DFT results

Crystal; Symmetry; Case; Functional; Remark; Result
BaSr2ZrAl2O9; P-3m1; -; HSE06 hybrid DFT; -; N(E) within ~0.4 eV of EF 0.454 states/eV per atom
Ge6Se2Te3S; C2; -; TASK; doubtful; reciprocal of the direction-averaged inverse hole effective mass 0.060 m_0
ordered Zn0.75Hg0.25S0.75Se0.25; Amm2; -; GGA-PBEsol; -; calculated band gap 0.9 eV
Ni3Ge; P63/mmc; using the Ni3Sn cell parameters; HSE06 hybrid DFT; -; N(E) within ~0.2 eV of EF 0.351 states/eV per atom